PBEsol+DMFT run on Mn5Si3 (space group P63/mcm, hexagonal), Sb dopant on a Si site, 16.7% Sb finished: maximum dynamically screened moment of a d shell in the paramagnetic state = 3.197 Bohr magnetons, highest instantaneous on-site magnetic moment of the d electrons = 3.426 Bohr magnetons
PBEsol+DMFT run on BaSr2FeO5, (010) film, about 12 Å thick (on the ordered crystal's own axes) finished: maximum dynamically screened moment of a d shell in the paramagnetic state = 4.451 Bohr magnetons, highest instantaneous on-site magnetic moment of the d electrons = 4.510 Bohr magnetons
PBEsol+DMFT run on rhombohedral La2MnNiO6, Mg dopant on a Ni site, 1 in 4 finished: maximum dynamically screened moment of a d shell in the paramagnetic state = 2.964 Bohr magnetons, highest instantaneous on-site magnetic moment of the d electrons = 3.156 Bohr magnetons
PBEsol+DMFT run on VP4 (space group C2/c), (001) surface, 8.1 Å film finished: maximum dynamically screened moment of a d shell in the paramagnetic state = 1.174 Bohr magnetons, highest instantaneous on-site magnetic moment of the d electrons = 2.161 Bohr magnetons, mass enhancement factor = 2.459